## monoclinic HfNbSn₂S₈ (space group No. 6)
r²SCAN+SOC results
remark: doubtful: it includes the strain energy of another functional's geometry
formation energy per atom: -1.0 eV atom⁻¹

## tetragonal Al₂GeTe (space group No. 122), (110) facet, 6.3 Å thick film
MS-PBEl results
remark: doubtful: the gap is so narrow that the bands may be crossed or inverted
calculated direct gap Eg,dir: 0.098 eV

## tetragonal Zr₄CoAg (space group No. 123), (110) facet, 9.0 Å thick film
EAM (force field) results
surface energy per unit area: 1.6 J/m2

## rhombohedral nickel trifluoride (NiF₃) (space group No. 148), (11-20) facet, 4.8 Å thick film
GGA-PBEsol results
ionization potential: 8.4 eV

## RhNi4Cu4 (space group I4/mmm), (110) surface, 10.7 Å film
WC results
remark: doubtful: it includes the strain energy of another functional's geometry
surface energy per unit area: 2.4 J/m2

## MgNiP (space group P63/mmc), As substituting for P, 1 in 8
PBEsol+DMFT results
maximum PM-phase persistent d-shell moment: 0.071 μB
highest instantaneous on-site magnetic moment of the d electrons: 0.949 μB

## rhombohedral BaPt₂In (space group No. 166), (11-20) facet, 6.9 Å thick film
AM05 results
mean density of states in a window of roughly ±0.2 eV centred on EF: 0.363 states/eV per atom

## cubic ZrIrPdAl (space group No. 216)
GGA-PBEsol results
lowest zone-center optical phonon frequency (negative if imaginary): 89.70 cm^-1

## NbSn2S6 (space group P-31m)
r2SCAN meta-GGA results
mean density of states in a window of roughly ±0.2 eV centred on EF: 0.225 states/eV per atom

## orthorhombic ZrTiN (space group No. 59)
HISS results
mean density of states in a window of roughly ±0.4 eV centred on EF: 0.491 states/eV per atom

## tetragonal Fe₄Rh₅Cu (space group No. 123)
HSE06 hybrid DFT results
calculated band gap: 0.0 eV

## CsSrF3 (space group R-3c), K substituting for Cs, 1 in 6
vdW-DF3-opt2 results
calculated maximum gap around the Fermi energy: 6.236 eV
calculated HOMO-LUMO gap: 6.236 eV

## CsLaTe2 (space group R-3m), (11-20) surface, 11.7 Å film
r2SCAN meta-GGA results
electron affinity χ: 2.5 eV

## orthorhombic SnGe₂Si₄ (space group No. 44), neutral vacant tin site (next to 2 Ge and 2 Si), 28-atom host supercell
r2SCAN meta-GGA results
mean outward displacement of first-shell atoms from the defect site: -0.182 angstrom
maximum change in position of a host atom: 0.406 angstrom

## hexagonal ScAgGe (space group No. 187), aluminum at the germanium position, 1-in-12 replacement
GGA-PBEsol results
substitution energy E_sub: 0.2 eV

## tetragonal VNbW₂O₁₀ (space group No. 99)
HISS results
remark: doubtful
calculated maximum gap around the Fermi energy: 2.589 eV